DFT results

formula	symmetry	system	method	result
2H-zinc sulphide	-	+1.2% strain applied along the [11-20] axis	Stillinger-Weber (force field)	energy difference ΔE with respect to the unstrained lattice 0.513 meV per atom; uniaxial normal stress (compression negative) 0.663 GPa
monoclinic Zr2STe3	No. 8	-	LAK	density of states within about 0.4 eV of the Fermi energy 0.172 states/eV per atom